According to r²SCAN, La2Cu4Zn3Al (P-4m2) has an electrons per atom (filled shells, Zn 3d) of 10, a band centre from the Fermi level (filled shells, Zn 3d) of -7.37 eV, an electrons per atom (filled shells, Al 3p) of 2.7 and a band centre from the Fermi level (filled shells, Al 3p) of -2.39 eV. According to r²SCAN, La3Pd4Ga2 (C2/m) has a states at the Fermi level per eV per atom of its element (La 5d) of 0.94, a states at the Fermi level per eV per atom of its element (La 4f) of 0.11, a states at the Fermi level per eV per atom of its element (Pd 4d) of 0.19, a states at the Fermi level per eV per atom of its element (Ga 4s) of 0.047 and a states at the Fermi level per eV per atom of its element (Ga 4p) of 0.89.